First-principles data

tetragonal Au2ZnZr (P4/mmm) was studied in HISS, where its calculated band gap equals 0.0 eV.
orthorhombic Cd4MgSeTe4 (Imm2) was studied in HISS, where its calculated band gap equals 2.0 eV.
Within PBEsol, Ag2LaYSe4 (P2/m) (on the lattice of Na2LaYSe4) is found to have a calculated band gap of 1.4 eV.
tetragonal Cl3Li7O2 (I4/mmm) (6 GPa) was studied in HSE06, where its calculated band gap equals 6.9 eV.
InSbSeTe2 (C2/m) (+3% uniaxial strain along [010], other dimensions held) was studied in HSE06+D3(BJ), where its calculated band gap equals 0.2 eV.
Within r2SCAN, monoclinic Pb7Sn3 (C2/m) (under biaxial strain of -1% in the (001) plane) is found to have a calculated band gap of 0.0 eV.
orthorhombic O8Si3Sn (Immm) was studied in HSE06, where its calculated band gap equals 5.7 eV.
Within HISS, LaInTe (P4/nmm) is found to have a calculated band gap of 0.0 eV.